DFT results

Crystal & Symmetry & Theory & Computed E$_{gap}$ [eV] \\
\hline
cobalt gold silicide (Co$_{2}$AuSi$_{2}$) & No. 127 & SCAN+rVV10 & 0.00 \\